Formula & Space group & Case & Theory & Remark & Result \\
\hline
perovskite SrTiO3 & - & (110) film at -0.5% biaxial strain, space group P1 & DFT-PBEsol & not checked against measurements; its symmetry isn't settled & lowest zone-centre optical mode frequency (20-atom cell, LO–TO splitting neglected) 23 1/cm; highest optical phonon frequency at q = 0 (20-atom cell, no non-analytical correction) 825 1/cm \\
clean TiN(100) surface & - & inhibitor layer of butyltrihydroxysilane (bound by Si(nBu)(OH)3 → SiC4H11O3* + ½ H2), 1.78 nm² cell & r2SCAN+rVV10 & this method missed its lab check on layers' densities and losses; its electronic state is in doubt & stepwise reaction energy per added molecule for a coverage increase from 0 to 0.6 molecules/nm² -2.64 eV; stepwise reaction energy per added molecule for a coverage increase from 0.6 to 1.1 molecules/nm² -3.35 eV; stepwise reaction energy per added molecule for a coverage increase from 1.1 to 1.7 molecules/nm² -3.11 eV; stepwise reaction energy per added molecule for a coverage increase from 1.7 to 2.2 molecules/nm² -3.21 eV; stepwise reaction energy per added molecule for a coverage increase from 2.2 to 3.4 molecules/nm² -2.87 eV; stepwise reaction energy per added molecule for a coverage increase from 3.4 to 3.9 molecules/nm² -3.14 eV \\
Ga-Zn-O in the amorphous phase (Ga:Zn at. ratio 1:5) & - & Zn atom (bonded to 4 O; 3.03 Å from the defect) (the lower in shift of 2 such) at an O vacancy holding two H (charge 0; as two H on metals; the missing O was bonded to 2 Ga and 1 Zn; nearest metals Ga at 1.7 Å, Zn at 1.9 Å, Ga at 2.9 Å, Zn at 3.4 Å and Zn at 3.6 Å) & DFT (r2SCAN) & not checked against measurements; a learned potential made the glass; includes a lasting rearrangement of the glass; with the core hole its sign may differ & initial-state Zn 1s binding energy relative to the average for zinc in the defect-free film -0.70 eV; initial-state zinc 1s core-electron binding energy minus that of the same atom without the defect -0.54 eV \\
formation of MoNCl$_{4}$* and H* from Mo(NH)Cl$_{4}$* on the Mo/N-terminated β-Mo$_{2}$N(001) slab & - & - & harmonic transition-state theory on RPBE//rev-vdW-DF2 & only an estimate, as no saddle converged; further bonds break past the saddle & log10 of the rate constant of the forward reaction in s⁻¹ at 200 °C -1.2; log10 of the rate constant of the forward reaction in s⁻¹ at 300 °C 1.5; log10 of the rate constant of the forward reaction in s⁻¹ at 400 °C 3.4; log10 of the reverse rate constant in s⁻¹ at 300 °C, per site at unit coverages 1.7 \\
isolated neutral Na–W diatomic system & - & lowest electronic state found, head-on collision, by centre-of-mass energy & scalar-relativistic Hartree-Fock & not checked against measurements & classical turning point at 300 eV 0.742 Å; classical turning point at 1000 eV 0.527 Å; classical turning point at 3000 eV 0.3622 Å \\
bixbyite In$_{2}$O$_{3}$ & No. 206 & complex formed by a F-for-O substitution and a N-for-O substitution (F$_{O}$–N$_{O}$), charge +1, spin 1/2, about C1 symmetry, nucleus: O with 4 In at 2.11 to 2.26 Å, 2.91 Å from the atom with the most spin & hybrid DFT (HSE06) & - & PAW-sphere p spin population of the atom 0.034 electrons \\
a-Al$_{2}$O$_{3}$ (7.2 OH/nm²) & - & reaction OH* + HCOOH → O2CH* + H2O, 1.11 nm² cell & ωB97M-V//r2SCAN+rVV10 & not checked against measurements; one patch of a glass that a learned potential made; the slab has a lower form & adsorbed-product state energy with respect to the isolated reactants -1.30 eV \\
gas-phase reaction Ca(OtBu)2 → Ca(OH)(OtBu) + Me2C=CH2 & - & - & transition-state theory on ωB97M(2)//PBE0-D3(BJ) & not checked against measurements & common logarithm of the unimolecular rate coefficient in the high-pressure limit (s⁻¹), 200 °C -16.3; common logarithm of the unimolecular rate coefficient in the high-pressure limit (s⁻¹), 300 °C -11.1; common logarithm of the unimolecular rate coefficient in the high-pressure limit (s⁻¹), 400 °C -7.5 \\